| Crystal | Method | Remark | Result |
|---|---|---|---|
| melt-quenched amorphous Si$_{0.72}$Al$_{0.28}$O$_{1.47}$N$_{0.26}$ | r²SCAN | a learned potential made the glass | DC dielectric constant 5.42 |
| melt-quenched amorphous B$_{10}$C$_{52}$N$_{14}$Si$_{24}$ (mass density 2.998 g cm⁻³) | r2SCAN+rVV10 | a learned potential made the glass | elastic modulus 344 GPa; average coordination number 3.65; mean nearest-neighbour bond distance 1.685 Å; formation energy 0.0665 eV/atom; p 8.5 GPa |
| amorphous Hf67Sc33 oxynitride with 34% N | r2SCAN+rVV10 | a learned potential made the glass | dens. 8.107 g/cm³; elastic modulus 160 GPa; avg. CN of cations 5.89; mean nearest-neighbour bond distance 2.130 Å; formation energy -3.04 eV/atom |
| amorphous Cu64P23Ti13 | r²SCAN | a learned potential made the glass | dens. 6.892 g/cm³; mean nearest-neighbour bond distance 2.582 Å; formation energy -0.236 eV/atom |
| melt-quenched amorphous SiO$_{2}$-La$_{2}$O$_{3}$-B$_{2}$O$_{3}$-Y$_{2}$O$_{3}$ (molar ratio 76.5:10.5:9.9:3.1) | r²SCAN | a learned potential made the glass | DC dielectric constant 7.75 |
| melt-quenched amorphous SiO$_{2}$-B$_{2}$O$_{3}$-Li$_{2}$O (molar ratio 66.7:30:3.3) | r²SCAN | a learned potential made the glass | DC dielectric constant 4.06 |
| melt-quenched amorphous ZrO$_{2}$-HfO$_{2}$-La$_{2}$O$_{3}$ (molar ratio 52.1:43.8:4.2) | r2SCAN with HSE06's shift | a learned potential made the glass | calculated band gap energy by the Tauc method 5.24 eV; n at 633 nm 2.133 |
| amorphous Fe45Co28B15Ta12 | r²SCAN | a learned potential made the glass | dens. 9.536 g/cm³; average coordination number 12.3; mean nearest-neighbour bond distance 2.527 Å; formation energy 0.0133 eV/atom |